DFT results

Crystal  Symmetry  System  Functional  Remark  Result
amorphous In-Ga-Zn oxide (In:Ga:Zn = 1:4:1)  -  O atom (bonded to 2 Ga and 2 Zn; 2.98 Å from the defect) at an O vacancy holding one H (charge +1; as H on metal; the missing O was bonded to 3 Ga; nearest metals Ga at 1.8 Å, Ga at 2.0 Å, Ga at 2.2 Å, Ga at 3.1 Å and Zn at 3.1 Å)  r2SCAN meta-GGA  not checked against measurements; a learned potential made the glass; without the cell's charged background, about 0.2 eV higher per unit of positive charge; with the core hole its sign may differ  initial-state ΔBE(O 1s) vs. the O mean in the defect-free film 0.67 eV; defect-induced initial-state shift in the O 1s binding energy of the same atom 0.12 eV
surface reaction Al(N(CH₃)₂)2(ads) + TaCl₅(ads) → Al(N(CH₃)₂)2Cl(ads) + TaCl₄(ads) on Al-terminated Al₃Ta(110)  -  -  rev-vdW-DF2  this method missed its lab check; a lower minimum lies just before the saddle; the top lies below the separated reactants or products  activation barrier from reactants adsorbed at infinite separation -0.02 eV
the gas-phase dissociation CHF2CF2⁻ → C2F4 + H⁻  -  parent molecule: 1,1,2,2-tetrafluoroethyl radical  ωB97M-V//ωB97X-D3(BJ)  not checked against measurements  dissociation energy at 0 K 2.98 eV
one Ir atom on a substrate-free 1T-HfSe₂ single layer with an isolated Se vacancy in the upper atomic plane of Se  -  transition-state structure for through-plane migration across the sheet  r2SCAN+rVV10  -  height relative to the layer mid-plane (negative below) 0.18 Å; QTAIM charge of Ir -0.95 e; Hirshfeld spin moment of Ir 0.57 μB; net spin moment 1 μB; nearest-neighbor Ir–Hf distance 2.48 Å; nearest-neighbor Ir–Se distance 2.59 Å
Mo(CH₂CHCHCH₂)₂(CH₂CHCCH₂) adsorbed on the Mo (110) facet  -  -  RPBE//rev-vdW-DF2  the same calculation in rev-vdW-DF2 missed its lab check  E_f [reference phases: Mo(s), CH₄(g), H₂(g)] 12.99 eV
a-Ga₂O₃ containing one V_O  -  S3 (180-atom structural model)  r2SCAN meta-GGA  a learned potential made the glass; not checked against measurements; the RPA puts such levels lower in energy  energy separation EC − ET for the +2/0 transition between the lowest-energy sites of the two charge states 0.10 eV
LuRuGe  Pnma  DFT-r2SCAN optimised structure, b0 < a0 < c0  r2SCAN + Boltzmann transport with a constant relaxation time  this method missed its lab check on Hall coefficients for a constant mean free path; so anisotropic that a polycrystal's value can lie far from the mean  ordinary RH (B ∥ a, B → 0, 295 K) 1.79 ×10⁻¹⁰ m³/C; weak-field ordinary Hall coefficient at 295 K with the magnetic field along the b axis 4.60 ×10⁻¹⁰ m³/C; low-field ordinary Hall coefficient RH at 295 K for B ∥ c 4.34 ×10⁻¹⁰ m³/C; directional mean of the ordinary Hall coefficient for ωcτ ≪ 1 at 295 K (RH < 0 for electrons) 3.58 ×10⁻¹⁰ m³/C
free-standing monolayer phosphorene with an C adatom  -  -  HSE06 hybrid DFT  the same atoms are lower as another defect; such values missed their lab check  E(+/0) - E_VBM -0.16 eV; E_CBM - E(+/0) 1.75 eV; absolute (+1/0) transition level (vacuum level = 0) -5.61 eV; E(0/-) - E_VBM 1.09 eV; E_CBM - E(0/-) 0.50 eV; absolute (0/-1) transition level (vacuum level = 0) -4.36 eV